Calculated properties

Q: What does DFT (LDA) give for ZnAlGaO₄ in Imma, orthorhombic (remark: doubtful: it includes the strain energy of another functional's geometry)?
A: The energy of mixing ΔE_mix (reference states: ZnGa₂O₄ and ZnAl₂O₄, both in space group Fd3̄m) is 7.445 meV/atom.